compound & space group & theory & softest optical mode frequency at q = 0 (negative if unstable) [cm-1] \\
\hline
MgCdHg$_{2}$Se$_{4}$ & Pm, no. 6 & DFT (PBEsol) & 20.29 \\